DFT-r2SCAN gives In2BiLaO6 (space group R32) a frequency of the lowest Γ-point optical mode (negative values denote imaginary frequencies) of -136.2 1/cm.
DFT-PBEsol predicts that ScPb2TaO6 (space group Amm2) (-1% uniaxial strain along [001]) has a frequency of the lowest Γ-point optical mode (negative values denote imaginary frequencies) of 42.23 1/cm.
MACE-MPA-0 (machine-learned potential) gives PbAg2AsI (space group P3m1) (ε_biax = +1.5% in the (0001) plane, all other strains zero) a frequency of the lowest Γ-point optical mode (negative values denote imaginary frequencies) of 16.26 1/cm.
DFT-PBEsol gives ZnCa2N2 (space group I4/mmm) a frequency of the lowest Γ-point optical mode (negative values denote imaginary frequencies) of 163.0 1/cm.
PET-OMat-S (machine-learned potential) gives WTiAs2 (space group Imm2) (ε_biax = +1% in the (010) plane) a frequency of the lowest Γ-point optical mode (negative values denote imaginary frequencies) of 136.5 1/cm.
DFT-PBEsol predicts that rhombohedral Bi (ε_biax = +1.5% in the (0001) plane, all other strains zero) has a frequency of the lowest Γ-point optical mode (negative values denote imaginary frequencies) of 61.96 1/cm.
DFT-PBEsol predicts that AlTaO4 (space group Pbcn) (-0.8% biaxial strain in the (010) plane) has a frequency of the lowest Γ-point optical mode (negative values denote imaginary frequencies) of 89.93 1/cm.
DFT-PBE gives an ultrathin sheet of MoSSe (+1% in-plane biaxial strain) a frequency of the lowest Γ-point optical mode (negative values denote imaginary frequencies) of 198.6 1/cm.
DFT-PBE predicts that L10 MnGa (space group P4/mmm) (at 9 GPa) has a frequency of the lowest Γ-point optical mode (negative values denote imaginary frequencies) of 206.0 1/cm.
MACE-MPA-0+D3(BJ) (machine-learned potential) predicts that ScSb3SeTe5 (space group Cm) (remark: doubtful: it relaxed to a cell whose proportions differ from the given one's by over 8%) has a frequency of the lowest Γ-point optical mode (negative values denote imaginary frequencies) of 38.19 1/cm.
DFT-PBEsol predicts that InS (space group I4/mcm) has a frequency of the lowest Γ-point optical mode (negative values denote imaginary frequencies) of -44.34 1/cm.
DFT-PBE predicts that an ultrathin sheet of PtS2 (with the lattice vectors of PtSe2) has a frequency of the lowest Γ-point optical mode (negative values denote imaginary frequencies) of 262.9 1/cm.